First-principles data

| Crystal | Symmetry | Case | Method | Remark | Result |
|---|---|---|---|---|---|
| hexagonal lanthana | P-3m1, trigonal | vanadium substitutional on La | DD-RSH-CAM | less sure for a partly filled d or f shell; r2SCAN misplaces the host's 4f levels; the host's gap may be too wide; this method missed its lab check | charge-state transition level (+/2+) referenced to the VBM 2.64 eV; charge-state transition level (+/2+) under the CBM 3.64 eV; charge-state transition level (0/+) referenced to the VBM 3.30 eV; charge-state transition level (0/+) under the CBM 2.98 eV; charge-state transition level (-/0) referenced to the VBM 4.93 eV; charge-state transition level (-/0) under the CBM 1.35 eV |
| polar orthorhombic (Pca21) HfO2 with Al on 12.5% of the cation sites and compensating vacancies on 3.12% of the O sites | - | (001) film, 0% biaxial strain, one Hf28Al4O62 SQS | r²SCAN+rVV10 | not checked against measurements; a more distorted form of the stress-free polar phase is lower | unit-cell dimension a 5.248 Å; cell parameter b 4.973 Å; c-axis lattice parameter 5.027 Å |
| gas-phase reaction SiF3(OtBu) → SiF3(OH) + Me2C=CH2 | - | - | transition-state theory on ωB97M(2)//PBE0-D3(BJ) | not checked against measurements | log10(k∞/s⁻¹) at 200 °C -8.8; log10(k∞/s⁻¹) at 300 °C -4.7; log10(k∞/s⁻¹) at 400 °C -1.9 |
| N vacancy with added F near the interface of Al2O3 on GaN(0001) | - | 1.5 Å deep in GaN, interface 1, Ga-face (0001) GaN/Al2O3 | HISS | one site in one model; the defect moves or rebonds away from this site; includes a wider rearrangement of the stack; not checked against measurements | passivation reaction energy E_r (products minus reactants) using F2 molecules as the reference, with the Fermi level halfway between the GaN band edges -3.33 eV; passivation reaction energy (negative if exothermic) from HF, releasing 1/2 H2 (Fermi level at mid-gap of GaN) -0.29 eV |
| antipolar orthorhombic (Pbca) ZrO2 co-doped with 6.25 cat.% Al and 6.25 cat.% Ta | - | zero stress, one Zr28Al2Ta2O64 special quasirandom structure (SQS) | GGA-PBEsol | not checked against measurements | calculated E_g (counting any defect levels) 3.55 eV |
| HfNi4P2 | P42/mnm | r2SCAN structure | r²SCAN + spin-orbit coupling + Boltzmann transport with a constant mean free path | not checked against measurements | transverse ordinary magnetoresistance Δρ/ρ_0 (three-axis mean, B × mean free path = 100 T·nm) 2.5 %; transverse ordinary magnetoresistance Δρ/ρ_0 (three-axis mean, B × mean free path = 1000 T·nm) 58 %; three-axis-averaged longitudinal orbital magnetoresistance at Bλ = 100 T·nm 0.50 %; three-axis-averaged longitudinal orbital magnetoresistance at Bλ = 1000 T·nm 8.9 % |
| the gas-phase dissociative ionization e⁻ + Al(CH2Ph)Cl2 → AlCl2⁺ + CH2Ph + 2 e⁻ | - | - | B2GP-PLYP-D3(BJ)//ωB97X-D3(BJ) | not checked against measurements; spin-contaminated | thermochemical onset at 0 K 10.94 eV |
| H interstitial in amorphous In2O3 | - | 180-atom supercell, sample 4 | r²SCAN | a learned potential made the glass; the activation energy is too high, to judge by measurements | long-range migration enthalpy E_m from the ground-state site, q = +1 1.37 eV |
| Pt_Nb defect 1.2 Å beneath the Si-terminated (10-12) surface of NbSi2 | - | - | RPBE on rescaled rev-vdW-DF2 geometries | the same calculation in rev-vdW-DF2 missed its lab check on pure metals | Pt_Nb defect formation energy with chemical potentials from solid Pt and solid Nb 0.14 eV; impurity segregation energy, E(this site) − E(same site type 4.1 Å deep) -1.30 eV |
| gas-phase dissociative electron attachment e⁻ + PH2(NHMe) → PH2⁻ + NHMe | - | - | r²SCAN-D4//ωB97X-D3(BJ) | not checked against measurements | thermochemical onset at 0 K 1.63 eV |
| clean (111) surface of iridium | - | C atom (bonded to 2 H, C and Al, and to Ir of the surface) of intact adsorbed AlEt3, adsorbed at an areal density of 0.98/nm² | r²SCAN ΔSCF on r²SCAN+rVV10 geometries | not checked against measurements; partly dissociated, with a bond stretched by over 18% | core-level C 1s binding-energy shift (relative to C bonded to 2 H, C and Al in gaseous AlEt3, after adding the adsorbate-free surface's work function) 0.17 eV; initial-state part of the C 1s shift (relative to C bonded to 2 H, C and Al in gaseous AlEt3, after adding the adsorbate-free surface's work function) 2.97 eV; final-state (screening) part of the C 1s shift (relative to C bonded to 2 H, C and Al in gaseous AlEt3, after adding the adsorbate-free surface's work function) -2.80 eV |
| electron-impact cracking of LaOBr gas to LaBr⁺ + O + 2e⁻ | - | - | r²SCAN-D4//ωB97X-D3(BJ) | not checked against measurements | thermochemical onset at 0 K 13.39 eV |